Simulation summary

Calculations on cubic perovskite SnTiO3 with PBE yield a formation energy of -2.2 eV/atom.